compound, space group, system, theory, remark, result
orthorhombic ordered Cd0.5Hg0.5Se0.25Te0.75, Pmm2, "copper on the mercury site, 1 in 8", HSE06 hybrid DFT, doubtful: it includes the strain energy of another functional's geometry, ΔE_sub 0.7 eV
Pt3Ag2, I4/mmm, "(110) surface, 7.8 Å film", MACE-MPA-0 (machine-learned potential), -, γ_surf 1.5 J m-2